DFT results

Within HSE06 ΔSCF on r2SCAN geometries, a complex of a C substitutional and Cl at an interstitial site in Si (charge +1, atom: Cl with 3 Si at 2.13 to 2.76 Å, part of the defect) (remark: such values missed their lab check, which had only other elements; one k-point can split like atoms by about 0.3 eV) is found to have a Cl 2p BE shift referenced to the Cl_i defect with charge +1 of 0.07 eV.